{"compound": "ordered NiGe0.5Si0.5", "space_group": "P2_1/c", "method": "MACE-MPA-0 (machine-learned potential)", "atomic volume [Å3/atom]": 12.9}